Calculated properties

Task: estimate the r2SCAN+rVV10 result for a free-standing Hf₀.₅Zr₀.₅O₂ slab (parent phase: monoclinic P21/c, orientation: (111), cation layers: 8) (Hf/Zr/Hf/Zr plane sequence, bare faces) (remark: not checked against measurements).
Answer: surface stress component parallel to the 7.29 Å lattice vector (positive = tensile) 4.68 N/m, in-plane surface stress normal to the 7.29 Å lattice vector (positive = tensile) 1.97 N/m and abs. shear surface stress (along the 7.29 Å cell axis) 1.41 N/m